Calculated properties

[r²SCAN+rVV10] barium rhodium gold nitride Ba2RhAuN [P4/mmm]: volume-normalised absorption cross-section of a small spherical particle in water over 400–700 nm = 26 μm²/μm³, volume-normalised absorption cross-section of a small spherical particle in water over 700–1350 nm = 7.6 μm²/μm³
[r2SCAN] calcium palladium aluminum silicide Ca2Pd4AlSi3 [P-4m2]: principal component of the electric field gradient at the calcium site = 1.07 ×10²¹ V/m², asymmetry parameter η of the Ca EFG tensor = 0.47, magnitude of C_Q(Ca) = 1.05 MHz, highest pure quadrupole resonance frequency of calcium = 0.220 MHz, principal component of the electric field gradient at the aluminum site = -1.20 ×10²¹ V/m², asymmetry parameter η of the Al EFG tensor = 0.00
[r²SCAN+U shifted to the HSE06 gap] barium tantalum tungsten oxide Ba2TaWO6 [Fm-3m]: absorption coefficient at 589 nm from direct transitions = 0.12 per μm, ideal PCE at 0.5 μm absorber thickness (direct transitions only) = 5.3 %
[r2SCAN] yttrium zirconium silicide Y2ZrSi2 [P4/mbm]: bare plasma frequency ω_pl = 1.68 eV, rms electron group velocity at E_F = 2.34 ×10⁵ m/s, λ × ρ_0 = 44.5 ×10⁻¹⁶ Ω m², ω_p,min = 1.61 eV, largest intraband plasma frequency = 1.82 eV, resistivity–mean free path product along the best axis = 41.8 ×10⁻¹⁶ Ω m²
[r2SCAN] intermetallic IrIn2 [I4/mcm]: volume = 20 Å^3/atom
[r²SCAN+U] AgCuPO4 [Pbca]: 2p-projected electron count per O site in the occupied bands = 5.1, oxygen 2p band centre (filled states only, valence band top at zero) = -3.94 eV
[r²SCAN+U] YTi(PO4)2 [C2]: ∂E_g/∂p = 4.7 meV/GPa, theoretical change in band gap per unit volumetric strain = -0.31 eV, theoretical rate of change of the minimum vertical gap with the natural logarithm of volume = 0.60 eV, slope of ln(magnetic moment) vs. ln(volume) = 0.11, bulk modulus = 66.2 GPa
[HSE06] mercury zinc sulfide Hg2ZnS3 [Cmc2_1]: theoretical energy band gap = 1.3 eV
[r2SCAN] ThCr2Si2-type NdCo2P2: Nd 5d projected DOS at the Fermi level (states/eV per Nd atom) = 0.36, Co 3d projected DOS at the Fermi level (states/eV per Co atom) = 0.45, P 3p projected DOS at the Fermi level (states/eV per P atom) = 0.20
[r²SCAN+U] manganese molybdenum oxide MnMoO4 [Cmcm]: distance between the nearest molybdenum and oxygen atoms = 1.74 Å, distance between the nearest manganese and oxygen atoms = 2.11 Å
[r²SCAN+rVV10] K3La2HoTe6 [C2/m] (remark: 4f levels left out): energy above the ground-state hull = 6 meV atom⁻¹, ρ_calc = 4.95 g/cm³, ΔH_f (incl. SOC) = -1.694 eV per atom
[r²SCAN+U] Fe(PO4)F [C2/c]: enthalpy of formation = -2.0 eV per atom